DFT results

InGa5PAs5 in #1 was studied in r2SCAN, where its mean distance from In to its 4 nearest neighbours equals 2.597 Å. Al4InGaSe6 in #8 was studied in HSE06+D3, where its mean distance from In to its 4 nearest neighbours equals 2.642 Å and its mean distance from Al to its 4 nearest neighbours equals 2.471 Å. ordered In0.2Ga0.6Al0.2P0.8Sb0.2 in #6 was studied in r2SCAN, where its mean distance from In to its 4 nearest neighbours equals 2.567 Å and its mean distance from Ga to its 4 nearest neighbours equals 2.445 Å. ordered Al0.5In0.5P0.25As0.25Sb0.5 in #38 was studied in r2SCAN, where its mean distance from In to its 4 nearest neighbours equals 2.704 Å.